r2SCAN meta-GGA gives an O atom (bonded to 2 In and 1 Zn; 2.86 Å from the defect) at an O vacancy holding one H (charge -1; as H on metal; the missing O was bonded to 1 In, 1 Ga and 2 Zn; nearest metals Ga at 1.9 Å, Zn at 2.4 Å, Zn at 2.5 Å, In at 2.9 Å and Ga at 3.4 Å) in amorphous InGaZnO$_{4}$ cooled from the melt at 270 K/ps (remark: not checked against measurements; a learned potential made the glass; it may ionize in a larger cell; metals trap two of the electrons, and in HSE06 such forms are almost never as stable as charge +1; without the cell's charged background, about 0.2 eV higher per unit of positive charge; with the core hole its sign may differ) an initial-state chemical shift of the O 1s binding energy from its mean in the defect-free film of -0.49 eV and a ΔE$_{B}$(O 1s, initial state) with respect to the same site in the defect-free cell of 0.30 eV.